At the r2SCAN level, Mg13In3 [Amm2] shows a density of 3.02 g/cm³, an energy above competing phases of 37 meV/atom, a cohesive energy of 1.89 eV/atom and a states at Fermi level of 0.34 per eV per atom.
According to r²SCAN+rVV10, InSbTe3 [P2/m] (no spin) has a density of 6.41 g/cm³, a cohesive energy of 2.82 eV/atom and a states at Fermi level of 0.315 per eV per atom.